hydroxylated monoclinic HfO2(001), with 7.6 bridging OH per nm², N atom (in C4H12HfN2; bonded to 2 C and Hf) of the adsorbed product of the step O-H* + O-Hf(NMe2)3* → (O)2Hf(NMe2)2* + HNMe2 (earlier: Hf(NMe2)4 binds at O-H and loses NMe2 as HNMe2), coverage 0.95 per nm² / PBEsol ΔSCF on r2SCAN+rVV10 geometries (remark: its lab check passed, but had no case like this; the product may have lower forms) / E_B(N 1s) (adsorbate-free surface E_vac = 0, calibrated to one experimental line) 403.05 eV